Calculated properties

## Sr2Mo2CP2 (space group C2/m, no. 12)
DFT (r2SCAN) results
minimum first-shell coordination distance d_min of Sr: 2.832 Å
maximum distance from Sr to its first-shell neighbors: 2.832 Å

## Sr3RuO6 (space group C2/m, no. 12)
DFT (r2SCAN) results
minimum first-shell coordination distance d_min of Sr: 2.401 Å
maximum distance from Sr to its first-shell neighbors: 2.583 Å